Simulation summary

| Formula | Symmetry | System | Theory | Remark | Result |
|---|---|---|---|---|---|
| VFe<sub>4</sub>Pd | F-43m, #216 | on the lattice of NbFe4Pd | r2SCAN meta-GGA | doubtful | nearest-neighbor distance averaged over all atoms 2.539 Å; average distance from the V site to its 16 nearest neighbors 2.858 Å |
| GaAl2BP4 | Pmm2 | - | r2SCAN meta-GGA | - | maximum first-shell bond length around phosphorus 2.350 Å |
| ZrPtSe<sub>2</sub>Te<sub>2</sub> | Pm, #6 | - | r2SCAN+D3(BJ) | - | near-Fermi-level density of states (DOS, window half-width ≈ 0.4 eV) 0.166 states/eV per atom |
| AsSCl | P3m1, #156 | - | rev-vdW-DF2 | doubtful | κ<sub>L</sub> along the c axis at 300 K 1.242 W/(m K) |
| V<sub>2</sub>Pd | Fmmm, #69 | - | r2SCAN+SOC | - | average volume per atom 14 Å^3/atom |
| ordered AlAs<sub>0.25</sub>Sb<sub>0.75</sub> | P3m1, #156 | - | PET-OMat-S (machine-learned potential) | - | ΔH<sub>f</sub> -0.2 eV/atom |
| AlNbO<sub>4</sub> | F-43m, #216 | - | r2SCAN meta-GGA | - | average volume per atom 24 Å^3/atom |
| Rb<sub>2</sub>CaMgAs<sub>2</sub> | P-4m2, #115 | - | PET-OMat-S (machine-learned potential) | - | G<sub>H</sub> 13.95 GPa; VRH-averaged elastic modulus E 34.47 GPa; C11 50.31 GPa; C12 9.22 GPa; C13 11.68 GPa; C33 32.64 GPa |
| TaZr<sub>2</sub>MoP<sub>4</sub> | Pmm2, #25 | - | PET-OMat-S (machine-learned potential) | without LO-TO splitting | highest optical phonon frequency at Γ 379 cm^-1 |
| Nb<sub>2</sub>MoPt | Immm, #71 | - | PET-OMat-S (machine-learned potential) | - | average volume per atom 17 Å^3/atom |
| Nb<sub>2</sub>Ni | I4/mcm, #140 | +1.6% biaxial strain in the (100) plane | r2SCAN meta-GGA | - | average volume per atom 16 Å^3/atom |
| RbK3Zn2As2H2 | Pm | -1.2% uniaxial strain along [001] | SevenNet-l3i5+D3(BJ) (machine-learned potential) | - | average volume per atom 25 Å^3/atom |
| YInO<sub>2</sub>S | P4mm, #99 | - | DFT (PBEsol) | - | B<sub>0</sub> 96 GPa |
| Cu<sub>2</sub>ZnSiS<sub>2</sub>Te<sub>2</sub> | C2, #5 | +1.5% biaxial strain in the (001) plane | DD-r2SCANH | - | calculated E<sub>g</sub>^dir 1.805 eV |
| In<sub>5</sub>AlP<sub>4</sub>As<sub>2</sub> | P3m1, #156 | - | HSE06 hybrid DFT | - | calculated VBM–CBM gap 1.1 eV |
| Mg<sub>3</sub>Zn<sub>3</sub>S<sub>2</sub>Te<sub>2</sub>Se<sub>2</sub> | Cm, #8 | - | HSE06 hybrid DFT | - | ΔH<sub>f</sub> -1.0 eV/atom |